DFT results

GGA-PBE gives a (100) film of HfTiGeSi3 (about 9 Å thick (on the ordered crystal's own axes)) a work function of 4.1 eV.
optB86b-vdW gives the (10-10) facet of ZrN (space group P63/mmc, hexagonal) (10.9 Å film) a work function of 3.7 eV. When ZrN (Fm-3m) is measured, the work function is 3.9 eV.
GGA-PBEsol gives the (110) surface of Li2ScAg2 (space group C2/m) (3.5 Å film) a work function of 2.8 eV.
GGA-PBEsol predicts that the (10-10) surface of hcp Hf (space group P63/mmc) (11.0 Å film) has a work function of 4.0 eV. As measured, Hf (P63/mmc) has a work function of 3.53 eV (thermionic).
DFT-LDA gives the (100) facet of orthorhombic NiGe (8.0 Å film) a work function of 4.7 eV.
r2SCAN meta-GGA predicts that Bi on the Hf site in a sheet of HfSSe (25% Bi) (remark: doubtful) has a work function of 6.1 eV.
GGA-PBEsol gives the (010) surface of MnFe3 (space group Cmmm) (3.9 Å film) (remark: doubtful) a work function of 5.0 eV.
GGA-PBE predicts that a neutral S vacancy (next to 1 Mo and 2 Re) in a sheet of ReMoS4 (36-atom cell) (remark: doubtful) has a work function of 4.3 eV.
DFT-LDA gives the (110) facet of CdLi (space group Fd-3m, cubic) (9.2 Å film) a work function of 4.2 eV.
PW91 predicts that the (111) surface of PtAg3 (space group Pm-3m) (4.6 Å film) has a work function of 5.0 eV.
GGA-PBE predicts that the (11-20) facet of WTaN2 (space group P3m1, trigonal) (4.5 Å film) has a work function of 3.2 eV.
r2SCAN meta-GGA predicts that the (11-20) facet of Al2Tl2AuCo (space group R-3m, rhombohedral) (6.3 Å film) has a work function of 4.2 eV.